First-principles data

At the MACE-MPA-0 (machine-learned potential) level, RuFe5Pt2 (Cmmm) shows a bulk modulus of 188 GPa.
At the GGA-PBEsol level, SnSi4C5 (I-4) shows a bulk modulus of 202 GPa.
At the vdW-DF-cx level, 1T-ZrSe$_{2}$ (fixed SnSe$_{2}$ cell) shows a bulk modulus of 32 GPa.
According to r²SCAN, ordered Ga$_{0.5}$Al$_{0.5}$P (R3m, #160) (fixed GaAlAs$_{2}$ cell) has a bulk modulus of 52 GPa.
According to rVV10, PbCl2 (P3m1) has a bulk modulus of 21 GPa. In experiments on PbCl2 (orthorhombic, Pnma), the bulk modulus is 28.94 GPa (single crystal, 298 K, adiabatic, Hill average from single-crystal elastic constants, Brillouin scattering).
According to GGA-PBEsol, AlInO3 (R3c) has a bulk modulus of 181 GPa.
According to GGA-PBE, BAl$_{3}$P$_{2}$As$_{2}$ (Pmm2, #25) has a bulk modulus of 85 GPa.
At the MACE-MPA-0 (machine-learned potential) level, Ga$_{3}$SbN$_{4}$ (Cm, #8) (remark: doubtful: the cell is unstable against strain in DFT) shows a bulk modulus of 105 GPa.
At the PBE+D3(BJ) level, CaMgCl4 (C2/m) shows a bulk modulus of 19 GPa.
At the GGA-PBEsol level, SrPdO$_{2}$ (strontium palladium oxide) (P4/mmm, #123) shows a bulk modulus of 122 GPa.
At the GGA-PBEsol level, ordered Hf$_{0.5}$Ti$_{0.5}$C (P4/mmm, #123) shows a bulk modulus of 255 GPa.
At the Stillinger-Weber (force field) level, Hg$_{6}$ZnS$_{7}$ (mercury zinc sulfide) (I$\bar{4}$m2, #119) shows a bulk modulus of 71 GPa.